DFT results

(100) Sn2Rb2O3 surface (space group I213)
functional: DFT (r2SCAN)
surface formation energy: 0.48 J/m²

(010) RuHf16Zn15O48 surface (space group P1)
functional: DFT (r2SCAN)
remark: may be polar
surface formation energy: 1.54 J/m²

(100) Ba5O4 surface (space group I4/m)
functional: DFT (r2SCAN)
surface formation energy: 0.31 J/m²

Ti4AuGa2Al9 (space group I4/mmm), (211) surface
functional: DFT (r2SCAN)
surface formation energy: 1.59 J/m²

(101) wurtz-kesterite SnZnLi2S4 surface
functional: DFT (r2SCAN)
surface formation energy: 0.52 J/m²

(100) ZnHf surface (space group Cmcm)
functional: DFT-PBEsol
surface formation energy: 1.95 J/m²

(041) HfGeSi surface (space group Cmcm)
functional: DFT (r2SCAN)
surface formation energy: 1.33 J/m²

(100) GaHg2Ta surface (space group P4/mmm)
functional: DFT (r2SCAN)
surface formation energy: 0.68 J/m²